Computed values

ordered Ta₀.₅Nb₀.₅WS₄ (space group P6̄m2, No. 187), Cl replacing S (site 2 of 4), 1 in 24
functional: r2SCAN+D3(BJ)
lattice parameter along the a axis: 3.246 angstrom
lattice parameter c: 24.33 angstrom
average distance from the dopant site to its 3 nearest neighbors: 2.509 angstrom
ΔV_atom/V_atom: -0.829 %

K2UO4 (space group I4/mmm), (001) surface, 6.6 Å film
functional: HSE
ionization potential (IP): 4.73 eV